Calculated properties

Compound; Symmetry; Method; Remark; Formation energy referenced to the Aem2 phases of Cu2HgSiSe2Te2 and Ag2HgSiSe2Te2 [meV/atom]
CuAgHgSiSe2Te2; Aem2; MACE-MPA-0+D3(BJ) (machine-learned potential); doubtful: the cell and its end members may not have kept one structure; -13.14